Computed values

When the reaction [Fe(C₂H₃N₃)₂(H₂O)₄]³⁺ ⇌ [Fe(C₂H₃N₃)₂(OH)(H₂O)₃]²⁺ + H⁺ in aqueous solution (ligand, in any protonation state: 1,2,4-triazole) is calculated with ωB97M-V/C-PCM//B3LYP-D4 with no outer waters and a literature proton hydration energy (remark: the same calculation in ωB97M-V/SMD missed its lab check), the acid ionization constant (pK_a) at 25 °C is -13.3.

When Ba(C₄H₅O₆)(H₂O)₈+ = Ba(C₄H₄O₆)(H₂O)₆ + 2 H₂O + H+ (aqueous) (ligand, in any protonation state: L-tartrate) is calculated with ωB97M-V/C-PCM//B3LYP-D4 with no outer waters and a literature proton hydration energy (remark: the same calculation in ωB97M-V/SMD missed its lab check), the acid ionization constant (pK_a) at 25 °C is 1.9.

We ran ωB97M-V/C-PCM//B3LYP-D4 with no outer waters and a literature proton hydration energy on the dissociation of [Bi(C₄H₅O₆)(H₂O)₇]²⁺ into [Bi(C₄H₄O₆)(H₂O)₅]⁺, H⁺ and 2 H₂O in water (ligand, in any protonation state: L-tartrate) (remark: the same calculation in ωB97M-V/SMD missed its lab check) and found that its acid ionization constant (pK_a) at 25 °C is -8.7.

We ran r2SCAN-D4/SMD//B3LYP-D4 with 12 explicit outer waters on [Sn(C₂H₃O₂)(H₂O)₃]⁺(aq) = [Sn(C₂H₃O₂)(OH)(H₂O)₂](aq) + H⁺(aq) (ligand, in any protonation state: acetate) (remark: the same calculation in ωB97M-V/SMD missed its lab check; the method's mean absolute error on like measurements is 2.6 log units) and found that its acid ionization constant (pK_a) at 25 °C is 1.7.